{"compound": "distorted cubic TaN(100), bare, with adsorbed CH2", "system": "coverage 0.65 per nm², intact", "method": "r2SCAN+rVV10", "remark": "the thin slab distorts; the surface is metastable, as it has a lower form", "slab deformation energy [eV]": 1.08, "ΔE_def of the adsorbate [eV]": 0.22, "E_int between the deformed adsorbate and surface [eV]": -5.47, "nonlocal dispersion component of E_ads [eV]": -0.12, "ΔZPVE upon adsorption [eV]": 0.19, "harmonic wavenumber of the highest-frequency adsorbate mode [1/cm]": 3077}
{"compound": "beta-Si3N4", "space_group": "P63/m", "system": "P on Si's site next to interstitial O, charge 0, spin 1/2, about Cs symmetry, nucleus: Si with 4 N at 1.72 to 1.73 Å, 1.72 Å from the atom with the most spin, mean of 2 alike", "method": "DD-PBE0 on HSE06 geometries", "spin density integrated over the atom's Voronoi cell [electrons]": 0.010}
{"compound": "Σ3 asymmetric tilt grain boundary with (110) and (114) boundary planes about the [1-10] axis in CsCl-type NiAl", "method": "r2SCAN", "nearest-neighbor Al-Al distance (shortest) [angstrom]": 2.60, "smallest distance between an aluminum atom and any nickel atom [angstrom]": 2.34, "nearest-neighbor Ni-Ni distance (shortest) [angstrom]": 2.39}
{"compound": "cubic diamond (C)", "system": "arsenic–vacancy pair (As_C–V_C), charge 0, spin 1/2, about C2h symmetry, nucleus: C with 4 C at 1.54 to 1.56 Å, 2.47 Å from the atom with the most spin, mean of 4 alike", "method": "HSE06", "¹³C Fermi contact term a [MHz]": 6.58, "dipolar ¹³C hyperfine coupling constant T (A∥ = a_iso + 2T) [MHz]": 1.80, "spin density integrated over the atom's Voronoi cell [electrons]": 0.012, "s-projected spin magnetization within the atom's PAW sphere [electrons]": 0.001, "local p-channel spin population (PAW-sphere projection) [electrons]": 0.009}
{"compound": "4H-SiC", "space_group": "P63mc", "system": "vacancy of C next to a vacancy of C, on the hexagonal site of C and the quasi-cubic site of C, net spin 1 μB at charge +3 and 0 μB at charge +2", "method": "DD-r2SCAN", "remark": "the pair isn't bound at some charges; such values missed their lab check", "energy released on relaxing charge state +3 from the equilibrium geometry of charge state +2 to its own [eV]": 0.65, "energy released on relaxing charge state +2 from the equilibrium geometry of charge state +3 to its own [eV]": 0.64}
{"compound": "5L WSe2 (AbA CaC AcA CaC AbA)", "system": "sites lettered from the bottom, anions in capitals", "method": "rev-vdW-DF2 with spin-orbit coupling", "remark": "not checked against measurements", "computed band-gap energy [eV]": 0.9}
{"compound": "BaMg2Pb2", "space_group": "No. 129", "system": "r2SCAN structure", "method": "r2SCAN+SOC + Boltzmann transport with a constant mean free path", "remark": "the same calculation in r2SCAN missed its lab check; the mean Hall coefficient's sign depends on the scattering that is assumed; so anisotropic that a polycrystal's value can lie far from the mean", "weak-field ordinary Hall coefficient at 295 K with the magnetic field along the a axis [×10⁻¹⁰ m³/C]": 0.133, "ordinary weak-field Hall coefficient at 295 K with the field along the c axis (negative for electron-like carriers) [×10⁻¹⁰ m³/C]": 2.10, "direction-averaged ordinary low-field Hall coefficient RH at 295 K (negative for electrons) [×10⁻¹⁰ m³/C]": 0.789}
{"compound": "polar Pca2₁ ZrO2 containing La on 6.25% of cation sites together with compensating O-site vacancies on 1.56% of O sites", "system": "(111) film at 0% biaxial strain, one quasi-random Zr30La2O63 cell, single domain, axis 1 the long one and 3 along the polarization as counted from fluorite", "method": "PBEsol", "remark": "not checked against measurements", "C44 [GPa]": 76, "C55 [GPa]": 71, "C66 [GPa]": 102}
{"compound": "the reaction CH3C(O)O* → CH3CO* + O* on Cu(111)", "method": "RPBE//rev-vdW-DF2", "remark": "not checked against measurements", "ΔEr (each adsorbed species calculated separately) [eV]": 1.85}
{"compound": "GaN", "system": "scandium–hydrogen defect pair (Sc_Ga–H_i), net spin 1 μB at charge 0 and 0 μB at charge -1", "method": "HSE06", "remark": "one charge is never the lowest (negative U); the pair isn't bound at some charges; such barriers missed their lab check, and real ones can be far lower", "height of the crossing point above the initial-state minimum in the configuration coordinate diagram, electron capture at q = 0 [eV]": 0.06, "Marcus barrier height for electron trapping at the defect with charge 0 [eV]": 0.12, "Marcus barrier height for hole trapping at the defect with charge -1 [eV]": 0.11}
{"compound": "SiMe3(OH) adsorbed on bare α-Al2O3(0001)", "system": "coverage 0.73 per nm², intact", "method": "r2SCAN+rVV10", "remark": "at best metastable, as a reacted form is lower in r2SCAN+rVV10", "adsorbate net charge from Bader analysis [e]": 0.01, "ΔE_vac on adsorption [eV]": -0.74}
{"compound": "the aqueous oxidation of the Si-Ge bond of Si(GeH3)3-GeH3 (a cluster model of SiGe) by peracetic acid", "system": "3 further explicit waters, etchant at 1 mol/L, one-step oxidation", "method": "r2SCAN-D4/SMD//B3LYP-D4", "remark": "this method missed its lab check", "free energy of the pre-reaction complex with respect to the isolated reactants at 25 °C [kJ mol⁻¹]": 22.6, "Gibbs energy of the transition state relative to the separated reactants (Si-O forms, Ge-O forms, Si-Ge breaks, O-O breaks and H transfer, 25 °C) [kJ/mol]": 89.2, "Gibbs free energy change from the separated reactants to the product complex at 25 °C [kJ mol⁻¹]": -365.2}